First-principles data

compound; space group; case; method; remark; result
thortveitite (Sc2Si2O7); C2/m; Na substituting for Sc, 1 in 6; hybrid DFT (HSE06); doubtful: it includes the strain energy of another functional's geometry; substitution energy 10.54 eV
Sr4Al2InPbBi8; Pmm2; -; DFT (r2SCAN); -; density of states within about 0.4 eV of the Fermi level 0.420 states/eV per atom
Zr5S8; C2/m; neutral missing Zr atom (V_{Zr}) (site 2 of 3), 26-atom simulation cell, Zr-rich chemical potentials; DFT (r2SCAN); -; formation energy 3.77 eV
ScY3O6; R-3; -; SevenNet-0 (machine-learned potential); -; volume 14.5 Å³ per atom
Si2CGe; Pmm2; neutral missing Si atom (V_{Si}) (site 5 of 6), 48-atom cell, chemical potentials of the pure elements; DFT (LDA); doubtful: it includes the strain energy of another functional's geometry; formation energy -0.04 eV
Al12NiRu; Amm2; neutral missing Al atom (V_{Al}) (next to 10 Al and 1 Ru), 42-atom cell, chemical potentials of the pure elements; DFT (LDA); doubtful: it includes the strain energy of another functional's geometry; formation energy 0.05 eV
MnSb2S4; P-1; substitutional Br impurity at the S site (Br_{S}) (site 2 of 4), 1 in every 16 substituted; hybrid DFT (HSE06); "not the ground state; doubtful: it includes the strain energy of another functional's geometry"; substitution energy 0.80 eV
AlPt4Sr2Ge3; P-4m2; neutral missing Ge atom (V_{Ge}) (5-fold site), cell size N_atoms = 30; DFT (r2SCAN); -; "mean outward shift of the defect site's first shell of neighbours 0.043 Å; largest shift of a host atom 0.493 Å"
BiP; P2/m; -; r2SCAN+SOC; -; density of states within about 0.4 eV of the Fermi level 0.156 states/eV per atom
CaBaP2; P-6m2; -; HSE12; -; volume 28.9 Å³ per atom
Ni6In2BiSb; P-6m2; neutral Ni vacancy (next to 2 In, 6 Ni and 3 Sb), 30-atom cell, from the pure elements; hybrid DFT (HSE06); doubtful: it includes the strain energy of another functional's geometry; formation energy 0.09 eV
Ga3Rh2Ru; P-3m1; -; DFT (PBEsol); -; volume 13.3 Å³ per atom